Simulation summary

r²SCAN ΔSCF gives a Zn atom (neighbours O at 1.90, 1.96 and 2.00 Å; H at 1.64 Å; nearest metal Zn at 2.70 Å; 1.64 Å from the defect) at an O vacancy with one H 3.1 Å away (charge -1; as H on metal; the missing O was bonded to 1 In, 1 Ga and 2 Zn; the metals nearest to the vacant site are In at 1.7 Å, In at 2.1 Å, Zn at 2.2 Å, Ga at 2.7 Å and Zn at 3.2 Å) in amorphous In-Ga-Zn-O (In:Ga:Zn = 1:1:2) (remark: not checked against measurements; a learned potential made the glass; metals trap two of the electrons, and in HSE06 such forms are almost never as stable as charge +1; includes a lasting rearrangement of the glass; without the cell's charged background, about 0.2 eV higher per unit of positive charge) a ΔBE(Zn 2p) relative to the Zn mean in the defect-free film of -0.21 eV.
HSE06 ΔSCF on r²SCAN geometries gives a Zn atom (with a share of the trapped electrons; neighbours O at 1.98 and 2.19 Å; H at 1.70 Å; nearest metal Ga at 2.51 Å; 1.42 Å from the defect) at an O vacancy with one H 2.1 Å away (charge -1; as H on metal; the missing O was bonded to 1 Ga and 2 Zn; the metals nearest to the vacant site are Zn at 1.4 Å, Ga at 1.6 Å, Zn at 2.8 Å, Zn at 3.4 Å and Zn at 3.6 Å) in amorphous InGaZnO₄ (remark: not checked against measurements; a learned potential made the glass; metals trap two of the electrons, and in HSE06 such forms are almost never as stable as charge +1; without the cell's charged background, about 0.2 eV higher per unit of positive charge) a ΔBE(Zn 2p) relative to the Zn mean in the defect-free film of -0.13 eV.
HSE06 ΔSCF on r²SCAN geometries predicts that the metal atom (of those within 4 Å) whose 1s level changes most at interstitial H (charge +1) in amorphous In-Ga-Zn-O (In:Ga:Zn = 2:2:1) (remark: not checked against measurements; a learned potential made the glass; without the cell's charged background, about 0.2 eV higher per unit of positive charge; some sites include a lasting rearrangement of the glass) has a Zn 2p XPS binding-energy shift from the element's average in the defect-free film (mean over 11 Zn-occupied sites) of 0.18 eV and a ΔEB(Zn 2p) relative to the Zn average in the defect-free film (minimum of 11 Zn sites) of -0.29 eV.
LAK ΔSCF on r²SCAN geometries gives a metal with a share of the trapped electrons at an O vacancy holding one H (charge -1; with two electrons trapped on metals) in amorphous In-Ga-Zn-O (In:Ga:Zn = 1:1:4) (remark: not checked against measurements; a learned potential made the glass; without the cell's charged background, about 0.2 eV higher per unit of positive charge; most sites may ionize in a larger cell; some sites include a lasting rearrangement of the glass; most sites are probably less stable than at charge +1) a ΔEB(Zn 2p) relative to the Zn average in the defect-free film (minimum of 14 Zn sites) of -0.34 eV, a Zn 2p chemical shift with respect to the average Zn 2p binding energy in the defect-free film, highest of 14 sites where that atom is zinc of 0.37 eV and a Zn 2p core-level shift (CLS) averaged over the 9 sites with 3 O as bonded neighbours and referenced to the mean Zn binding energy in the defect-free film of -0.04 eV.
LAK ΔSCF on r²SCAN geometries gives a metal with a share of the trapped electrons at an O vacancy (charge 0) in a-In-Zn-O (cation ratio In:Zn = 1:1) (remark: not checked against measurements; a learned potential made the glass; some sites may ionize in a larger cell; some sites include a lasting rearrangement of the glass) a Zn 2p XPS binding-energy shift from the element's average in the defect-free film (mean over 10 Zn-occupied sites) of 0.15 eV, a ΔEB(Zn 2p) relative to the Zn average in the defect-free film (minimum of 10 Zn sites) of -0.17 eV, a Zn 2p chemical shift with respect to the average Zn 2p binding energy in the defect-free film, highest of 10 sites where that atom is zinc of 0.45 eV and a 1σ of the Zn 2p CLS (N = 10 sites with Zn as that atom) of 0.21 eV.
r²SCAN ΔSCF predicts that a Zn atom (neighbours O at 1.93, 1.97 and 2.04 Å; H at 1.71 Å; nearest metal Zn at 2.93 Å; 1.71 Å from the defect) at an O vacancy holding one H (charge -1; as H on metal; the missing O was bonded to 4 Zn; nearest metals Zn at 1.8 Å, Zn at 1.9 Å, Zn at 2.1 Å, Zn at 2.1 Å and Ga at 3.5 Å) in amorphous In-Ga-Zn-O (In:Ga:Zn = 5:1:6) (remark: not checked against measurements; a learned potential made the glass; it may ionize in a larger cell; metals trap two of the electrons, and in HSE06 such forms are almost never as stable as charge +1; without the cell's charged background, about 0.2 eV higher per unit of positive charge) has a ΔBE(Zn 2p) relative to the Zn mean in the defect-free film of 0.14 eV.
LAK ΔSCF on r²SCAN geometries gives a Zn atom (with a share of the trapped electrons; neighbours O at 1.93, 2.00 and 2.12 Å; nearest metal Ga at 2.56 Å; 1.77 Å from the defect) at an O vacancy (charge 0; the missing O was bonded to 1 Ga and 2 Zn; nearest metals Ga at 1.5 Å, Zn at 1.8 Å, Zn at 2.1 Å, Ga at 2.8 Å and Ga at 3.3 Å) in a-Ga-Zn-O (cation ratio Ga:Zn = 1:1) (remark: not checked against measurements; a learned potential made the glass) a ΔBE(Zn 2p) relative to the Zn mean in the defect-free film of -0.15 eV.
r²SCAN ΔSCF gives a Zn atom (with a share of the trapped electrons; neighbours O at 1.95, 2.10 and 2.12 Å; nearest metal Zn at 2.51 Å; 2.79 Å from the defect) at interstitial H (charge -1; as a hydroxyl; nearest metals Zn at 2.4 Å, Zn at 2.4 Å, Zn at 2.5 Å, Ga at 2.6 Å and Zn at 2.8 Å) in a-Ga-Zn-O (cation ratio Ga:Zn = 1:5) (remark: not checked against measurements; a learned potential made the glass; metals trap two of the electrons, and in HSE06 such forms are almost never as stable as charge +1; without the cell's charged background, about 0.2 eV higher per unit of positive charge) a ΔBE(Zn 2p) relative to the Zn mean in the defect-free film of 0.01 eV.
HSE06 ΔSCF gives a Zn atom (bonded to 3 O at 1.97 to 2.19 Å and 1 Ga at 2.39 Å; 1.9 Å from the defect's centre; 0.2 Å into the amorphous InGa3Zn2O8 from the interface) at an O vacancy (charge 0; 0.2 Å into the amorphous InGa3Zn2O8 from the interface) in a stack of non-crystalline Al₂O₃ layer over a non-crystalline InGa₃Zn₂O₈ underlayer (remark: atoms' shifts narrowly missed their lab check; one small model of the interface) a Zn 2p chemical shift from the average binding energy in the bulk-like region of the amorphous InGa₃Zn₂O₈ in the absence of the defect of 0.32 eV.
HSE06 ΔSCF on r²SCAN geometries predicts that a Zn atom (with a share of the trapped electrons; neighbours O at 1.90, 1.99 and 2.07 Å; nearest metal Ga at 2.38 Å; 4.61 Å from the defect) at an O vacancy holding one H (charge -1; as H on metal; the missing O was bonded to 2 Ga and 1 Zn; nearest metals Ga at 1.7 Å, Zn at 1.9 Å, Ga at 2.5 Å, Zn at 3.2 Å and Ga at 3.3 Å) in amorphous In-Ga-Zn-O (In:Ga:Zn = 1:3:6) (remark: not checked against measurements; a learned potential made the glass; it may ionize in a larger cell; metals trap two of the electrons, and in HSE06 such forms are almost never as stable as charge +1; without the cell's charged background, about 0.2 eV higher per unit of positive charge) has a ΔBE(Zn 2p) relative to the Zn mean in the defect-free film of -0.71 eV.
r²SCAN ΔSCF predicts that a Zn atom (neighbours O at 1.87, 1.95 and 2.16 Å; H at 1.60 Å; nearest metal Zn at 2.61 Å; 1.6 Å from the defect) at an O vacancy holding two H (charge 0; as two H on metals; the missing O was bonded to 1 In and 2 Zn; nearest metals Zn at 2.0 Å, In at 2.1 Å, Zn at 2.3 Å, In at 3.4 Å and In at 3.4 Å) in a-In-Zn-O (cation ratio In:Zn = 2:1) (remark: not checked against measurements; a learned potential made the glass) has a ΔBE(Zn 2p) relative to the Zn mean in the defect-free film of 0.35 eV.
r²SCAN ΔSCF gives a Zn atom (with a share of the trapped electrons; neighbours O at 1.97, 2.04 and 2.36 Å; nearest metal Zn at 2.51 Å; 1.59 Å from the defect) at an O vacancy with one H 2.2 Å away (charge -1; as H on metal; the missing O was bonded to 1 In and 3 Zn; the metals nearest to the vacant site are Zn at 1.6 Å, In at 1.9 Å, Zn at 2.1 Å, Zn at 2.2 Å and Zn at 3.2 Å) in a-In-Zn-O (cation ratio In:Zn = 1:3) (remark: not checked against measurements; a learned potential made the glass; the structure isn't a minimum in HSE06; it may ionize in a larger cell; metals trap two of the electrons, and in HSE06 such forms are almost never as stable as charge +1; without the cell's charged background, about 0.2 eV higher per unit of positive charge) a ΔBE(Zn 2p) relative to the Zn mean in the defect-free film of 0.25 eV.
r²SCAN ΔSCF gives a Zn atom (with a share of the trapped electrons; neighbours O at 1.96 and 1.96 Å; nearest metal Zn at 2.37 Å; 4.57 Å from the defect) at interstitial H (charge -1; as a hydroxyl; nearest metals Zn at 2.4 Å, Zn at 2.4 Å, Ga at 2.5 Å, Zn at 2.9 Å and Zn at 3.1 Å) in a-Ga-Zn-O (cation ratio Ga:Zn = 1:2) (remark: not checked against measurements; a learned potential made the glass; metals trap two of the electrons, and in HSE06 such forms are almost never as stable as charge +1; includes a lasting rearrangement of the glass; without the cell's charged background, about 0.2 eV higher per unit of positive charge) a ΔBE(Zn 2p) relative to the Zn mean in the defect-free film of 0.56 eV.
PBEsol ΔSCF on HSE06 geometries predicts that a Zn atom (bonded to 3 O at 1.91 to 2.11 Å and 1 S at 2.27 Å; bonded to the added S; 1.7 Å into the amorphous InGaZnO4 from the interface) at an O vacancy with added S (charge 0; 2.6 Å into the amorphous InGaZnO4 from the interface) in a stack of non-crystalline Al₂O₃ layer over a non-crystalline InGaZnO₄ underlayer (remark: atoms' shifts narrowly missed their lab check; one small model of the interface) has a Zn 2p chemical shift from the average binding energy in the bulk-like region of the amorphous InGaZnO₄ in the absence of the defect of 0.35 eV, a Zn 2p core-level shift in the initial-state approximation, relative to the average for atoms inside the amorphous InGaZnO₄ in the absence of the defect of 0.52 eV and a Zn 2p binding energy shift arising from final-state effects, relative to the average line inside the amorphous InGaZnO₄ in the absence of the defect of -0.17 eV.
HSE06 ΔSCF on r²SCAN geometries gives a Zn atom (with a share of the trapped electrons; neighbours O at 1.98, 1.99 and 2.14 Å; nearest metal Ga at 2.44 Å; 3.31 Å from the defect) at interstitial H (charge -1; as a hydroxyl; nearest metals Ga at 2.4 Å, Zn at 2.7 Å, Ga at 2.7 Å, Ga at 3.0 Å and Zn at 3.1 Å) in a-Ga-Zn-O (cation ratio Ga:Zn = 2:1) (remark: not checked against measurements; a learned potential made the glass; metals trap two of the electrons; without the cell's charged background, about 0.2 eV higher per unit of positive charge) a ΔBE(Zn 2p) relative to the Zn mean in the defect-free film of -0.21 eV.
HSE06 ΔSCF on r²SCAN geometries predicts that a Zn atom (neighbours O at 1.96, 2.00, 2.18 and 2.29 Å; H at 1.57 Å; nearest metal Ga at 2.94 Å; 1.57 Å from the defect) at interstitial H (charge -1; as H on metal; nearest metals Zn at 1.6 Å, In at 2.0 Å, In at 2.7 Å, Ga at 3.1 Å and In at 3.4 Å) in amorphous In-Ga-Zn-O (In:Ga:Zn = 3:1:1) (remark: not checked against measurements; a learned potential made the glass; usually not the lowest form at this charge; without the cell's charged background, about 0.2 eV higher per unit of positive charge) has a ΔBE(Zn 2p) relative to the Zn mean in the defect-free film of 0.04 eV.
LAK ΔSCF on r²SCAN geometries gives a Zn atom (with a share of the trapped electrons; neighbours O at 1.89, 1.95 and 2.11 Å; nearest metal Ga at 2.45 Å; 1.95 Å from the defect) at an O vacancy (charge 0; the missing O was bonded to 1 In, 1 Ga and 2 Zn; nearest metals Ga at 1.3 Å, Zn at 1.8 Å, Zn at 1.9 Å, In at 2.4 Å and In at 3.3 Å) in amorphous In-Ga-Zn oxide (In:Ga:Zn = 2:3:1) (remark: not checked against measurements; a learned potential made the glass) a ΔBE(Zn 2p) relative to the Zn mean in the defect-free film of -0.06 eV.
LAK ΔSCF on r²SCAN geometries gives a Zn atom (neighbours O at 1.92, 1.99 and 2.00 Å; H at 1.75 Å; nearest metal Zn at 3.02 Å; 1.75 Å from the defect) at an O vacancy holding two H (charge 0; as two H on metals; the missing O was bonded to 1 In and 3 Zn; nearest metals Zn at 1.9 Å, Zn at 2.0 Å, In at 2.1 Å, Zn at 2.7 Å and Zn at 2.9 Å) in a-In-Zn-O (cation ratio In:Zn = 1:2) (remark: not checked against measurements; a learned potential made the glass) a ΔBE(Zn 2p) relative to the Zn mean in the defect-free film of 0.74 eV.
PBEsol ΔSCF on r²SCAN geometries gives a vacancy of S next to a vacancy of Zn in zinc-blende ZnS in F-43m (charge 0, atom: Zn with 4 S at 2.27 to 2.38 Å, 3.7 Å from the defect) (remark: such values missed their lab check, which had only other elements) a change in zinc 2p binding energy from its perfect-crystal value of -0.35 eV.
HSE06 ΔSCF on r²SCAN geometries gives a Zn atom (neighbours O at 1.90, 2.00 and 2.05 Å; H at 1.62 Å; nearest metal In at 2.75 Å; 1.62 Å from the defect) at an O vacancy holding one H (charge -1; as H on metal; the missing O was bonded to 3 In and 1 Zn; nearest metals In at 2.0 Å, In at 2.0 Å, Zn at 2.3 Å, In at 2.5 Å and In at 3.7 Å) in amorphous In-Ga-Zn-O (In:Ga:Zn = 5:1:3) (remark: not checked against measurements; a learned potential made the glass; it may ionize in a larger cell; metals trap two of the electrons, and in HSE06 such forms are almost never as stable as charge +1; without the cell's charged background, about 0.2 eV higher per unit of positive charge) a ΔBE(Zn 2p) relative to the Zn mean in the defect-free film of -0.57 eV.
LAK ΔSCF on r²SCAN geometries predicts that a Zn atom (neighbours O at 1.95, 1.98 and 1.99 Å; H at 1.61 Å; nearest metal Zn at 2.82 Å; 1.61 Å from the defect) at interstitial H (charge -1; as H on metal; nearest metals Zn at 1.6 Å, Zn at 1.7 Å, Zn at 2.4 Å, Zn at 2.5 Å and In at 3.1 Å) in a-In-Zn-O (cation ratio In:Zn = 1:5) (remark: not checked against measurements; a learned potential made the glass; usually not the lowest form at this charge; without the cell's charged background, about 0.2 eV higher per unit of positive charge) has a ΔBE(Zn 2p) relative to the Zn mean in the defect-free film of -0.11 eV.
HSE06 ΔSCF on r²SCAN geometries predicts that the nearest metal to an H on metal at interstitial H (charge -1) in a-Ga-Zn-O (cation ratio Ga:Zn = 5:1) (remark: not checked against measurements; a learned potential made the glass; without the cell's charged background, about 0.2 eV higher per unit of positive charge; some sites include a lasting rearrangement of the glass; most sites probably have a lower form) has a ΔEB(Zn 2p) relative to the Zn average in the defect-free film (minimum of 6 Zn sites) of -0.30 eV and a Zn 2p chemical shift with respect to the average Zn 2p binding energy in the defect-free film, highest of 6 sites where that atom is zinc of 0.62 eV.
HSE06 ΔSCF on r²SCAN geometries predicts that a Zn atom (with a share of the trapped electrons; neighbours O at 1.94, 1.99 and 2.09 Å; nearest metal Ga at 2.45 Å; 1.84 Å from the defect) at an O vacancy (charge 0; the missing O was bonded to 1 In, 1 Ga and 1 Zn; nearest metals Ga at 1.7 Å, Zn at 1.8 Å, Zn at 2.6 Å, In at 2.9 Å and Ga at 3.7 Å) in amorphous In-Ga-Zn-O (In:Ga:Zn = 2:1:2) (remark: not checked against measurements; a learned potential made the glass) has a ΔBE(Zn 2p) relative to the Zn mean in the defect-free film of -0.31 eV.
r²SCAN ΔSCF predicts that a Zn atom (neighbours O at 1.96, 1.99 and 1.99 Å; H at 1.65 Å; nearest metal Zn at 2.81 Å; 1.65 Å from the defect) at an O vacancy holding two H (charge +2; as one H on metal and a hydroxyl; the missing O was bonded to 1 Ga and 3 Zn; nearest metals Zn at 1.9 Å, Zn at 2.0 Å, Zn at 2.3 Å, Ga at 3.1 Å and Zn at 3.4 Å) in amorphous In-Ga-Zn-O (In:Ga:Zn = 2:1:3) (remark: not checked against measurements; a learned potential made the glass; without the cell's charged background, about 0.2 eV higher per unit of positive charge) has a ΔBE(Zn 2p) relative to the Zn mean in the defect-free film of -0.11 eV.
r²SCAN ΔSCF on HSE06 geometries gives a Zn atom (bonded to 4 O at 1.90 to 2.09 Å; 3.2 Å from the defect's centre; 1.8 Å into the amorphous InGaZnO4 from the interface) at an O vacancy with added F (charge +1; 4.0 Å into the amorphous InGaZnO4 from the interface) in a stack of model 2 of the amorphous SiO₂/amorphous InGaZnO₄ heterostructure (remark: atoms' shifts narrowly missed their lab check; one small model of the interface; includes a wider rearrangement of the stack; atoms move off their sites) a Zn 2p chemical shift from the average binding energy in the bulk-like region of the amorphous InGaZnO₄ in the absence of the defect of 0.45 eV.
r²SCAN ΔSCF on HSE06 geometries gives a Zn atom (bonded to 3 O at 1.97 to 2.15 Å and 1 Ga at 2.48 Å; 1.6 Å from the defect's centre; 1.3 Å into the amorphous In3GaZn2O8 from the interface) at an O vacancy (charge 0; 0.5 Å into the amorphous In3GaZn2O8 from the interface) in a stack of non-crystalline HfO₂ layer over a non-crystalline In₃GaZn₂O₈ underlayer (remark: atoms' shifts narrowly missed their lab check; one small model of the interface) a Zn 2p chemical shift from the average binding energy in the bulk-like region of the amorphous In₃GaZn₂O₈ in the absence of the defect of 0.02 eV.
LAK ΔSCF on r²SCAN geometries gives a Zn atom (neighbours O at 1.94, 2.06 and 2.13 Å; H at 1.61 Å; nearest metal Zn at 2.83 Å; 1.61 Å from the defect) at an O vacancy with one H 2.1 Å away (charge -1; as H on metal; the missing O was bonded to 2 Ga and 1 Zn; the metals nearest to the vacant site are Ga at 1.6 Å, Zn at 1.9 Å, Ga at 1.9 Å, Ga at 2.7 Å and Zn at 3.4 Å) in amorphous In-Ga-Zn oxide (In:Ga:Zn = 2:1:1) (remark: not checked against measurements; a learned potential made the glass; it may ionize in a larger cell; metals trap two of the electrons, and in HSE06 such forms are almost never as stable as charge +1; without the cell's charged background, about 0.2 eV higher per unit of positive charge) a ΔBE(Zn 2p) relative to the Zn mean in the defect-free film of 0.44 eV.